Calculated properties

[PET-OMat-S (machine-learned potential)] InGaAs₂ (#8), ε_[010] = +1.6%, uniaxial: volume = 26.8 Å3/atom
[DFT (PBEsol)] IrNi₅Cu₂Al₈ (#65): volume = 12.3 Å3/atom